formula & symmetry & method & energy of formation [eV per atom] \\
\hline
Ni4GeSi3 & R3 & PBEsol & -0.42 \\
Ir$_2$AlSi$_2$ & P$\bar{3}$m1 & PET-OMat-S (machine-learned potential) & -0.60 \\